Simulation summary

When cubic CaSiSr in F-43m, no. 216 is calculated with DFT-r2SCAN, the mean electron effective mass is 0.53 electron masses.
We ran SOGGA on rhombohedral HfPtSe6Sn in R3, no. 146 and found that its mean electron effective mass is 1.13 electron masses.
When tetragonal AgLa3Mg2 (110) in P4/mmm, no. 123 (11.0 Å film) is calculated with SG4, the work function is 2.93 eV.
We ran DFT-PBEsol on a neutral Br vacancy in TlGeSbBr6 in P312 (27-atom cell, from the pure elements) and found that its formation energy is 2.21 eV.